First-principles data

| Compound | Space group | Case | Method | Remark | Result |
|---|---|---|---|---|---|
| bond scission of adsorbed CH$_3$C(C)CHC(C)CH$_2$ that gives CH$_3$C(C)CHC(C)CH* and H* on ruthenium (0001) | - | - | harmonic transition-state theory on RPBE//rev-vdW-DF2 | - | log10 of the forward rate constant in s⁻¹ (200 °C) 5.9; log10 of the forward rate constant in s⁻¹ (300 °C) 7.2; log10 of the forward rate constant in s⁻¹ (400 °C) 8.1; log10 of the backward rate constant in s⁻¹ (300 °C, per site at unit coverages) 8.6 |
| ScOsB2 | Pnma | r2SCAN structure, axes b < a < c | LAK + Boltzmann transport with a constant relaxation time | the same calculation in r2SCAN missed its lab check on Hall coefficients for a constant mean free path | ordinary weak-field Hall coefficient at 295 K (negative if electron-like) (field along a) -21.0 ×10⁻¹⁰ m³/C; ordinary weak-field Hall coefficient at 295 K (negative if electron-like) (field along b) 3.60 ×10⁻¹⁰ m³/C; ordinary weak-field Hall coefficient at 295 K (negative if electron-like) (field along c) 4.15 ×10⁻¹⁰ m³/C; ordinary weak-field Hall coefficient at 295 K (negative if electron-like) (averaged over directions) -4.40 ×10⁻¹⁰ m³/C |
| reaction SiH2SiH2* → 2 SiH2* on Mo/Si-terminated tetragonal MoSi2(110) | - | - | optB88-vdW//rev-vdW-DF2 | the same calculation in rev-vdW-DF2 missed its lab check | activation barrier from the adsorbed reactant 0.46 eV |
| gas-phase reaction Rh(MeCp)(C4H6) → Rh(MeCp) + butadiene | - | C4H6: butadiene | a collision-limit estimate on r²SCAN-D4//PBE0-D3(BJ) | not checked against measurements | log10 of an upper bound on the high-pressure rate constant in s⁻¹ (200 °C) -17.7; log10 of an upper bound on the high-pressure rate constant in s⁻¹ (300 °C) -10.9; log10 of an upper bound on the high-pressure rate constant in s⁻¹ (400 °C) -6.2 |
| amorphous oxide with a metal composition of In:Ga:Zn = 5:1:3 | - | In atom (neighbours O at 2.09, 2.18, 2.27, 2.28 and 2.40 Å; H at 1.78 Å; nearest metal Zn at 2.92 Å; 1.78 Å from the defect) at interstitial H (charge -1; as H on metal; nearest metals In at 1.8 Å, Zn at 1.9 Å, In at 2.7 Å, Zn at 2.8 Å and Zn at 3.6 Å) | HSE06 ΔSCF on r²SCAN geometries | not checked against measurements; a learned potential made the glass; usually not the lowest form at this charge; without the cell's charged background, about 0.2 eV higher per unit of positive charge | core-level In 3d binding-energy shift (relative to its element's mean in the defect-free film) -0.53 eV |
| Si$_2$N$_2$O | Cmc2$_1$, No. 36 | N–H complex (N$_{\mathrm{O}}$–H$_{\mathrm{i}}$), charge 0, Cs symmetry, atom: the defect's H, with 1 N as neighbours | r2SCAN | - | single-atom (Einstein) wavenumber (stiffest axis, with all other atoms held) 3399 cm-1; single-atom (Einstein) wavenumber (middle axis, with all other atoms held) 1164 cm-1; single-atom (Einstein) wavenumber (softest axis, with all other atoms held) 359 cm-1 |
| gaseous PtI3 | - | name: platinum triiodide | PBE0-D3(BJ)//ωB97X-D3(BJ) | not checked against measurements; probably a little low, as the bonds to iodine come out too short | vertical electron affinity 3.50 eV |
| protonolysis reaction MoF$_6$(g) + H$_2$O$_2$(g) → Mo(OOH)F$_5$(g) + HF(g) | - | - | r²SCAN-D4//ωB97X-D3(BJ) | the same calculation in ωB97M-V missed its lab check on activation energies | activation enthalpy at 298 K (from separated reactants, singlet path) 30.2 kJ/mol |
| NbSi$_2$ | P6$_2$22, No. 180 | vacancy on the Si sublattice (V$_{\mathrm{Si}}$) | r2SCAN | this method missed its lab check on diffusion in compounds | migration barrier (in the basal plane) 0.48 eV; activation energy of diffusion, formation plus migration (in the basal plane, stoichiometric crystal at 300 °C) 2.89 eV; migration barrier (along c) 0.86 eV; activation energy of diffusion, formation plus migration (along c, stoichiometric crystal at 300 °C) 3.27 eV |
| fragmentation of adsorbed Ru(CH$_3$)Cl(CO)$_3$ into RuCl(CO)$_3$ and CH$_3$ adspecies on Al-terminated RuAl(100) | - | - | harmonic transition-state theory on optB88-vdW//rev-vdW-DF2 | the same calculation in rev-vdW-DF2 missed its lab check on barriers; no saddle, as the path falls straight to the products | log10 of the forward rate constant in s⁻¹ (200 °C) 10.0; log10 of the forward rate constant in s⁻¹ (300 °C) 10.6; log10 of the forward rate constant in s⁻¹ (400 °C) 11.0; log10 of the backward rate constant in s⁻¹ (300 °C, per site at unit coverages) 2.4 |
| reaction Rh(acac)3(g) + AlI3(g) + 12 H2(g) → RhAl(s) + 15/2 C2H4(g) + 6 H2O(g) + 3 HI(g) | - | acac: acetylacetonate | RPBE//rev-vdW-DF2 | this method missed its lab check, putting depositions too far uphill | electronic reaction energy -0.91 eV; reaction free energy with each gas at 1 bar (200 °C) -3.12 eV; reaction free energy with each gas at 1 bar (300 °C) -3.82 eV; reaction free energy with each gas at 1 bar (400 °C) -4.47 eV |
| formation of Mo(OH)ClF$_4$ from MoOF$_4$ and HCl via gas-phase addition | - | - | ωB97X-D3(BJ) | - | H-Cl distance (broken bond, in the product) 2.84 Å; H-Cl Mayer bond order (broken bond, in the product) 0.00; Mo-Cl distance (new bond in the product) 2.30 Å; Mo-Cl Mayer bond order (new bond in the product) 1.09; H-O distance (new bond in the product) 0.97 Å; H-O Mayer bond order (new bond in the product) 0.93 |